Computed values

cadmium ferrite (CdFe2O4)
functional: Boltzmann equation in r²SCAN+U
proportion of κ_lat due to intermode phonon tunnelling at room temperature (Boltzmann transport, r²SCAN+U): 5.87 %
mean fractional linewidth ⟨Γ/ω⟩ at room temperature from the r2SCAN+U phonon Boltzmann equation: 2.42 %

ZnTiVP3O12 [R3c, #161]
functional: Boltzmann equation in r²SCAN+U
proportion of κ_lat due to intermode phonon tunnelling at room temperature (Boltzmann transport, r²SCAN+U): 44.97 %
mean relative phonon linewidth at room temperature (r2SCAN+U): 4.0 %

Cu5Na2Ge4O14 [P-1, #2]
functional: Boltzmann equation in r²SCAN+U
proportion of κ_lat due to intermode phonon tunnelling at room temperature (Boltzmann transport, r²SCAN+U): 17.86 %
mean fractional linewidth ⟨Γ/ω⟩ at room temperature from the r2SCAN+U phonon Boltzmann equation: 2.83 %

FeNi2SbO6 [R3, #146]
functional: Boltzmann equation in r²SCAN+U
proportion of κ_lat due to intermode phonon tunnelling at room temperature (Boltzmann transport, r²SCAN+U): 1.65 %
mean fractional linewidth ⟨Γ/ω⟩ at room temperature from the r2SCAN+U phonon Boltzmann equation: 1.33 %

dibarium ferrite [P4/mmm, #123]
functional: Boltzmann equation in r²SCAN+U
proportion of κ_lat due to intermode phonon tunnelling at room temperature (Boltzmann transport, r²SCAN+U): 8.64 %
mean relative phonon linewidth at room temperature (r2SCAN+U): 3.5 %

Pt3Cd2O8 [C2/m, #12]
functional: Boltzmann equation in r²SCAN+U
proportion of κ_lat due to intermode phonon tunnelling at room temperature (Boltzmann transport, r²SCAN+U): 1.21 %
ratio of κ_ph along the most conductive direction to that along the least conductive (300 K, Boltzmann equation, r²SCAN+U): 2.23
r2SCAN+U BTE phonon thermal conductivity κ_ph in the direction of poorest heat conduction at room temperature: 7.87 W m-1 K-1
mean relative phonon linewidth at room temperature (r2SCAN+U): 0.9 %
isotropically averaged lattice contribution to the thermal conductivity at room temperature (DFT+U, r2SCAN functional): 14.19 W m-1 K-1

iron vanadate-I
functional: Boltzmann equation in r²SCAN+U
proportion of κ_lat due to intermode phonon tunnelling at room temperature (Boltzmann transport, r²SCAN+U): 16.88 %
mean fractional linewidth ⟨Γ/ω⟩ at room temperature from the r2SCAN+U phonon Boltzmann equation: 2.52 %

W2GaNaO8 [P2/c, #13]
functional: Boltzmann equation in r²SCAN+U
proportion of κ_lat due to intermode phonon tunnelling at room temperature (Boltzmann transport, r²SCAN+U): 11.79 %
ratio of κ_ph along the most conductive direction to that along the least conductive (300 K, Boltzmann equation, r²SCAN+U): 3.01
r2SCAN+U BTE phonon thermal conductivity κ_ph in the direction of poorest heat conduction at room temperature: 1.92 W m-1 K-1
mean fractional linewidth ⟨Γ/ω⟩ at room temperature from the r2SCAN+U phonon Boltzmann equation: 2.11 %
average lattice thermal conductivity at room temperature from the Boltzmann transport equation with r2SCAN+U: 3.48 W m-1 K-1

SrMnGe2O6 [C2/c]
functional: Boltzmann equation in r²SCAN+U
proportion of κ_lat due to intermode phonon tunnelling at room temperature (Boltzmann transport, r²SCAN+U): 9.29 %
mean fractional linewidth ⟨Γ/ω⟩ at room temperature from the r2SCAN+U phonon Boltzmann equation: 2.00 %

TiNiLa2O6 [P2_1/c, #14]
functional: Boltzmann equation in r²SCAN+U
proportion of κ_lat due to intermode phonon tunnelling at room temperature (Boltzmann transport, r²SCAN+U): 10.65 %
mean relative phonon linewidth at room temperature (r2SCAN+U): 2.9 %

tavorite-type vanadium fluorophosphate
functional: Boltzmann equation in r²SCAN+U
proportion of κ_lat due to intermode phonon tunnelling at room temperature (Boltzmann transport, r²SCAN+U): 5.00 %
mean relative phonon linewidth at room temperature (r2SCAN+U): 1.5 %

MoGdO4F [P2_1/c, #14]
functional: Boltzmann equation in r²SCAN+U
proportion of κ_lat due to intermode phonon tunnelling at room temperature (Boltzmann transport, r²SCAN+U): 16.79 %
mean fractional linewidth ⟨Γ/ω⟩ at room temperature from the r2SCAN+U phonon Boltzmann equation: 3.43 %

ZrVCl6 [P-31c]
functional: Boltzmann equation in r²SCAN+U+rVV10
proportion of κ_lat due to intermode phonon tunnelling at room temperature (Boltzmann transport, r²SCAN+U): 6.97 %
frequency-normalised mean phonon broadening at room temperature in r2SCAN+U with van der Waals interactions: 1.8 %

rhombohedral bismuth ferrite [R3c, #161]
functional: Boltzmann equation in r²SCAN+U
proportion of κ_lat due to intermode phonon tunnelling at room temperature (Boltzmann transport, r²SCAN+U): 13.80 %
mean fractional linewidth ⟨Γ/ω⟩ at room temperature from the r2SCAN+U phonon Boltzmann equation: 4.73 %

SrMnO3 [Pm-3m]
functional: Boltzmann equation in r²SCAN+U
proportion of κ_lat due to intermode phonon tunnelling at room temperature (Boltzmann transport, r²SCAN+U): 7.20 %
mean relative phonon linewidth at room temperature (r2SCAN+U): 3.6 %

CuMn2P2O8 [P-1, #2]
functional: Boltzmann equation in r²SCAN+U
proportion of κ_lat due to intermode phonon tunnelling at room temperature (Boltzmann transport, r²SCAN+U): 3.75 %
mean fractional linewidth ⟨Γ/ω⟩ at room temperature from the r2SCAN+U phonon Boltzmann equation: 1.77 %

calcium copper selenite [C2/c, #15]
functional: Boltzmann equation in r²SCAN+U
proportion of κ_lat due to intermode phonon tunnelling at room temperature (Boltzmann transport, r²SCAN+U): 10.29 %
mean relative phonon linewidth at room temperature (r2SCAN+U): 2.4 %

NiBi2O6 [P4_2/mnm, #136]
functional: Boltzmann equation in r²SCAN+U
proportion of κ_lat due to intermode phonon tunnelling at room temperature (Boltzmann transport, r²SCAN+U): 2.53 %
mean fractional linewidth ⟨Γ/ω⟩ at room temperature from the r2SCAN+U phonon Boltzmann equation: 1.35 %

NiTi2O2(PO4)2 [P21/c]
functional: Boltzmann equation in r²SCAN+U
proportion of κ_lat due to intermode phonon tunnelling at room temperature (Boltzmann transport, r²SCAN+U): 9.38 %
mean fractional linewidth ⟨Γ/ω⟩ at room temperature from the r2SCAN+U phonon Boltzmann equation: 1.55 %

chromium antimonate [Cmmm, #65]
functional: Boltzmann equation in r²SCAN+U
proportion of κ_lat due to intermode phonon tunnelling at room temperature (Boltzmann transport, r²SCAN+U): 0.00 %
mean fractional linewidth ⟨Γ/ω⟩ at room temperature from the r2SCAN+U phonon Boltzmann equation: 0.60 %

cochromite (cobalt chromite)
functional: Boltzmann equation in r²SCAN+U
proportion of κ_lat due to intermode phonon tunnelling at room temperature (Boltzmann transport, r²SCAN+U): 1.22 %
mean fractional linewidth ⟨Γ/ω⟩ at room temperature from the r2SCAN+U phonon Boltzmann equation: 0.44 %

sodium tungstate [Fd-3m, #227]
functional: Boltzmann equation in r²SCAN+U
proportion of κ_lat due to intermode phonon tunnelling at room temperature (Boltzmann transport, r²SCAN+U): 12.39 %
ratio of κ_ph along the most conductive direction to that along the least conductive (300 K, Boltzmann equation, r²SCAN+U): 1.00
r2SCAN+U BTE phonon thermal conductivity κ_ph in the direction of poorest heat conduction at room temperature: 2.41 W m-1 K-1
mean fractional linewidth ⟨Γ/ω⟩ at room temperature from the r2SCAN+U phonon Boltzmann equation: 3.05 %
average lattice thermal conductivity at room temperature from the Boltzmann transport equation with r2SCAN+U: 2.41 W m-1 K-1

Ca2CoTeO6 [P21/c]
functional: Boltzmann equation in r²SCAN+U
proportion of κ_lat due to intermode phonon tunnelling at room temperature (Boltzmann transport, r²SCAN+U): 9.33 %
mean relative phonon linewidth at room temperature (r2SCAN+U): 2.1 %

Cu2CoSiO5 [C2/m]
functional: Boltzmann equation in r²SCAN+U
proportion of κ_lat due to intermode phonon tunnelling at room temperature (Boltzmann transport, r²SCAN+U): 9.69 %
mean fractional linewidth ⟨Γ/ω⟩ at room temperature from the r2SCAN+U phonon Boltzmann equation: 3.43 %